DFT results

crystal & space group & system & method & remark & result \\
\hline
w-AlN & - & boron replacing nitrogen (BN), defects of charge -2 at 1×10²⁰ cm⁻³, no scattering by free electrons or holes, mean over crystal directions & PBEsol (partly with r2SCAN force constants) + T-matrix and Boltzmann transport & the same calculation in r2SCAN missed its lab check on dopants that give free carriers; the defect's scattering is probably a little low; the change in the bonds probably reaches beyond the atoms calculated & LTC at 300 K with the defect modelled solely by changes in interatomic force constants 160 W m⁻¹ K⁻¹ \\
ZnInGaO4 & R3m & Mg on Ga's site, ordered model, charge -1, no free-carrier scattering, averaged over directions & HSE06 (partly with r2SCAN force constants) + T-matrix and Boltzmann transport & the same calculation in r2SCAN missed its lab check on dopants that give free carriers; the defect's scattering is probably a little low; the real, disordered material conducts heat much less well & κph (T = 300 K, n_def = 1 × 10¹⁷ cm⁻³) 25.4 W m⁻¹ K⁻¹; κL at 300 K with 1 × 10¹⁸ defects/cm³ 25.4 W m⁻¹ K⁻¹; phonon contribution to the thermal conductivity at 300 K with 1 × 10¹⁹ defects per cm³ 25.3 W m⁻¹ K⁻¹; κL at 300 K with 1 × 10²⁰ defects/cm³ 24.4 W m⁻¹ K⁻¹; phonon heat conductivity for 1 × 10²¹ defects per cubic centimeter at 300 K 19.5 W m⁻¹ K⁻¹ \\
4H-SiC & - & gallium replacing silicon (GaSi), polytype 4H, site Si_h, q = -1, N_def = 1E20 cm^-3, carrier scattering excluded, direction-averaged & r2SCAN + T-matrix and Boltzmann transport & this method missed its lab check on dopants that give free carriers; the defect's scattering is probably a little low & LTC at 300 K with the defect modelled solely by changes in interatomic force constants 368 W m⁻¹ K⁻¹ \\
monoclinic HfO₂ & P2₁/c & hydrogen interstitial (Hᵢ), defects of charge -1 at 1×10²⁰ cm⁻³, no scattering by free electrons or holes, mean over crystal directions & r2SCAN + T-matrix and Boltzmann transport & this method missed its lab check on dopants that give free carriers; the defect's scattering is probably a little low; the host's anharmonic force constants fit less well than usual & lattice thermal conductivity κL at 300 K with the defect modeled as a massless force-constant perturbation 11.5 W m⁻¹ K⁻¹ \\